DFT results

Ta2ZrN2 in R-3m, No. 166; PBEsol; bulk modulus: 284 GPa